Simulation summary

Crystal & Symmetry & Case & Method & Remark & Result \\
\hline
TaWMo$_{2}$Se$_{8}$ & No. 25 & neutral Se vacancy defect (site 1 of 4), 24-atom simulation cell & rVV10 & - & density of states within about 0.4 eV of the Fermi energy 0.363 states/eV per atom \\
(001) NiAl$_{2}$ surface & No. 71 & t$_{film}$ = 8.0 Å & GGA-PBE & - & workfunction 4.13 eV \\
VMoC & I-4m2 & - & PET-OMAD-S (machine-learned potential) & - & G$_{H}$ 79.69 GPa; Hill-averaged Young's modulus 210.4 GPa; elastic stiffness constant C$_{11}$ 492.6 GPa; elastic stiffness constant C$_{12}$ 142.8 GPa; elastic stiffness constant C$_{13}$ 161.0 GPa; elastic stiffness constant C$_{33}$ 159.2 GPa \\
LuScP$_{2}$ & No. 123 & - & GGA-PBE & - & atomic volume 20.1 Å³/atom \\
HfNiSi & - & (110)-oriented film, around 10 Å in thickness, indices relative to the ordered structure's axes, outermost Hf exchanged for V & GGA-PBEsol & - & workfunction 4.68 eV \\
SnPbTe2 & P4/mmm & - & GGA-PBE & doubtful: the cell and its end members may not have kept one structure & ΔE$_{mix}$ vs. Fm-3m SnTe and Fm-3m PbTe 6.062 meV atom⁻¹ \\
Li$_{2}$TaNbO$_{6}$ & No. 148 & - & WC & doubtful: it includes the strain energy of another functional's geometry & formation energy per atom -2.67 eV per atom \\
(11-20) ordered Ga$_{0.8}$Al$_{0.2}$As surface & No. 8 & t$_{film}$ = 8.1 Å & LDA & - & ionization potential (IP) 5.24 eV \\